First-principles data

Crystal & Symmetry & System & Method & Remark & Result \\
\hline
BaCuBSe3 & C2/m & (100) surface, 10.3 Å film & SevenNet-l3i5 (machine-learned potential) & - & specific surface energy 0.23 J m⁻² \\
ZrRhAl$_5$ & P4/mmm, tetragonal & - & hybrid DFT (HSE06) & - & near-Fermi-level density of states (DOS, window half-width ≈ 0.4 eV) 0.245 states/eV per atom \\
Mn$_3$Al$_2$Si$_3$ & P$\bar{1}$, triclinic & antimony incorporated on the silicon sublattice (Sb$_\text{Si}$) (next to 1 Al and 6 Mn), 1/12 substitution & DFT (r2SCAN) & doubtful & M$_{tot}$ per cell 10.99 μ_B \\
Mg2Pt3Al & Cmmm & (010) surface, 6.2 Å film & hybrid DFT (HSE06) & - & vacuum work function 4.38 eV \\
Ti$_3$Sn & Pm$\bar{3}$m, cubic & lead incorporated on the tin sublattice (Pb$_\text{Sn}$), 1/8 substitution & rMS-RPBEl & - & near-Fermi-level density of states (DOS, window half-width ≈ 0.4 eV) 1.396 states/eV per atom \\
BaFeO$_6$I(11$\bar{2}$0) slab & P312, trigonal & 5.2-Å-thick slab & HSE12s & not the ground state & magnetic moment per atom 0.33 Bohr magnetons per atom \\
BaMgAg$_2$In$_2$ & P$\bar{3}$m1, trigonal & - & DFT (PBEsol) & - & ΔH$_f$ -0.30 eV atom⁻¹ \\
Sn3Ge7 & Imm2 & - & DFT (r2SCAN) & - & unit cell dimension a 4.196 angstrom; unit cell dimension b 4.211 angstrom; c 29.88 angstrom \\
PbAt$_2$ & R$\bar{3}$m, rhombohedral & 2D sheet, 3-layer-thick film & hybrid DFT (HSE06) & - & ionization potential (IP) 6.17 eV \\
1T'-TaTe2 & C2/m & I substituting for Te (site 2 of 3), 1 in 18 & DFT (r2SCAN) & doubtful: it includes the strain energy of another functional's geometry & energy of substitution -0.30 eV \\
V$_4$WRu & - & (110)-oriented slab, ~8 Å thick, outermost Ru replaced by Fe & HSE12 & - & theoretical energy gap 0.00 eV \\
Ca$_2$SnSe$_4$ & Pbam, orthorhombic & antimony incorporated on the selenium sublattice (Sb$_\text{Se}$) (next to 4 Ca and 1 Sn), 1/16 substitution & DFT (r2SCAN) & - & energy of substitution 3.19 eV \\